Calculated properties

Calculations on Nb substituting for Re in SrReF6 (R-3) (1 in 4) with GGA-PBEsol yield a lattice parameter a of 6.085 Å, a lattice parameter c of 15.10 Å, a doped-site bond distance d_avg, averaged over the 6 nearest neighbours of 1.969 Å and a per-atom volume change ΔV/V_0 of 1.060 %.